1. Mo (molybdenum) [Im-3m, cubic]: LDA (VWN)+SOC electronic density of states near the Fermi level (within about 0.2 eV) 0.627 states/eV per atom, mean Fermi velocity ⟨vF⟩ 7.966 10⁵ m/s
2. Zn5V4 [I4/mmm, tetragonal], (001) plane strained biaxially by +0.8%: GGA-PBEsol electronic density of states near the Fermi level (within about 0.2 eV) 0.670 states/eV per atom, E_strain 0.278 meV/atom, mean biaxial stress (tension positive) 0.932 GPa
3. BaSrRu2O6 [Imm2]: GGA-PBEsol electronic density of states near the Fermi level (within about 0.2 eV) 0.488 states/eV per atom, spin polarisation near the Fermi level -10.71 %, max. atomic spin moment ms 1.170 μB
4. Ru5Ir [P-6m2], +1.6% uniaxial strain along [1-100]: r²SCAN (remark: doubtful: the k-mesh, or the interpolation on it, may be too coarse) electronic density of states near the Fermi level (within about 0.2 eV) 0.773 states/eV per atom
5. Ir3PtNiSi5 [P4mm]: GGA-PBE electronic density of states near the Fermi level (within about 0.2 eV) 0.523 states/eV per atom
6. Sn4Cu [Ccce, orthorhombic]: GGA-PBEsol electronic density of states near the Fermi level (within about 0.2 eV) 0.432 states/eV per atom
7. γ-CuTi [P4/nmm, tetragonal], under uniaxial strain of +0.75% in the [110] direction: WC electronic density of states near the Fermi level (within about 0.2 eV) 0.623 states/eV per atom, mean Fermi velocity ⟨vF⟩ 3.792 10⁵ m/s
8. WTiZrC [P-6m2, hexagonal]: LDA electronic density of states near the Fermi level (within about 0.2 eV) 0.804 states/eV per atom
9. Sr2IrO4 (distrontium iridium tetroxide) [I4/mmm, tetragonal]: LAK electronic density of states near the Fermi level (within about 0.2 eV) 0.503 states/eV per atom
10. NiCoGe4 [R-3m, rhombohedral], fixed RuNiGe4 cell: LAK electronic density of states near the Fermi level (within about 0.2 eV) 0.303 states/eV per atom
11. VSe2 [R3m], on the lattice of NbSe2: LDA electronic density of states near the Fermi level (within about 0.2 eV) 0.684 states/eV per atom, mean Fermi velocity ⟨vF⟩ 1.834 10⁵ m/s, spin polarisation near the Fermi level -38.17 %, max. atomic spin moment ms 0.673 μB
12. CoMn [Pm-3m, cubic]: GGA-PBE electronic density of states near the Fermi level (within about 0.2 eV) 0.874 states/eV per atom, mean Fermi velocity ⟨vF⟩ 3.266 10⁵ m/s, spin polarisation near the Fermi level 82.98 %, isotropic shear modulus μ (Hill approximation) 103.4 GPa, VRH Young's modulus 263.8 GPa, C11 295.4 GPa
13. ZrHfN2 [P-6m2, hexagonal]: GGA-PBE electronic density of states near the Fermi level (within about 0.2 eV) 0.274 states/eV per atom, mean Fermi velocity ⟨vF⟩ 5.801 10⁵ m/s
14. HfW3Si5 [Cm, monoclinic]: LDA electronic density of states near the Fermi level (within about 0.2 eV) 0.376 states/eV per atom
15. TiZrSi2 [Pmmn, orthorhombic], fixed ZrTiGe2 cell: GGA-PBEsol electronic density of states near the Fermi level (within about 0.2 eV) 0.444 states/eV per atom
16. CaPd5 [P6/mmm], on the lattice of CaCu5: GGA-PBEsol electronic density of states near the Fermi level (within about 0.2 eV) 0.655 states/eV per atom